First-principles data

Formula; Space group; System; Theory; Remark; Result
NiO2; C2/m; gap: HSE06, wavelength: 365, period: 100, width: 30, height: 200; Meep, on r²SCAN with the gap of HSE06; -; "wire-grid polarizer extinction ratio at 365 nm 63.6 dB; transmission of the wire grid at 365 nm 52 %"
ScSiTe3; R-3; temperature: 600, bands: hse06, carriers: electrons, doping: 19; AMSET without the carriers' screening of phonons (r²SCAN's bands fitted to HSE06's, with spin-orbit coupling); -; "AMSET-predicted Seebeck coefficient α at 600 K for 10¹⁹ cm⁻³ electron doping -460 uV/K; maximum n-type power factor at 600 K (AMSET) 21.0 μW/(cm K²); maximum n-type power factor along the best axis at 600 K (AMSET) 31.4 μW/(cm K²); ratio of the maximum n-type power factor along the best axis to the worst-axis power factor at the same carrier concentration (AMSET, 600 K) 631.3; peak n-type ZT at 600 K with an assumed lattice thermal conductivity 0.86"
ordered GeTe0.75Se0.25; R3m; temperature: 900, bands: hse06, carriers: electrons, doping: 19; perturbation theory (r²SCAN); -; high-frequency dielectric constant ε_∞ used in the AMSET calculation 33.3
Ba15SrBi8Al8O48; F-43m; wavelength: 580, thickness: 500, diameter: 5, bias: 0, gap: HSE06, bands: semilocal; a photodiode's simulation (drift-diffusion, with HSE06's gap and AMSET on r²SCAN's bands); -; "PD bandwidth 27.32 GHz; photodiode quantum efficiency (QE) at 580 nm 97 %; bandwidth-efficiency product (BEP) 26.59 GHz; saturation photocurrent density 2340.8 A/cm²"
AgHgZnInSeS3; P1; bands: hse06, direction: fastest, kelvin: 300, field: 100, length: 50; ensemble Monte Carlo (on r²SCAN's valleys corrected by HSE06); -; "mean electron velocity over the first 50 nm of travel (E = 100 kV/cm) 3.24 10⁷ cm/s; MC-simulated electron mobility μ_n along the applied field 740 cm²/(V s)"
PbThTe3; Fddd; temperature: 600, bands: hse06, carriers: holes, doping: 19; strained cells' stresses (r²SCAN); -; P-wave modulus M as provided to AMSET 35 GPa
MgAg2SiPo4; I-4; -; HSE06 hybrid DFT; without spin-orbit coupling; calculated band-gap energy 0.43 eV
Ca5Ni2In; I4/mcm; -; r2SCAN meta-GGA; -; net magnetization 0.00 μB per atom